Calculated properties

At the RPBE ΔSCF on r2SCAN+rVV10 geometries level, a surface Ru atom (bonded to 9 Ru, and to C of the adsorbate; 1.2 Å below the adsorbate-free surface's top heavy atom) beside intact adsorbed HCHO on Ru(0001), with a quarter layer of O in hcp hollows (2×2) (coverage 0.99 per nm²) shows a core-level Ru 3d5/2 binding energy (from the Fermi level, calibrated to one measured line) of 279.52 eV and a core-level Ru 3d5/2 binding-energy shift (relative to the substrate's own line) of -0.47 eV. According to RPBE ΔSCF on r2SCAN+rVV10 geometries, a surface Ru atom (bonded to 6 Al and 4 Ru, and to 3 C and Ru of the adsorbate; 0.4 Å above the adsorbate-free surface's top heavy atom) beside intact adsorbed Ru(EtCp)2 on bare RuAl(110) (coverage 1.00 per nm²) (remark: its lab check passed, but had no case like this; partly dissociated, with a bond stretched by over 18%; its calibration, in a metal, may not carry over; at best metastable, as a reacted form is lower) has a core-level Ru 3d5/2 binding energy (from the Fermi level, calibrated to one measured line) of 279.46 eV.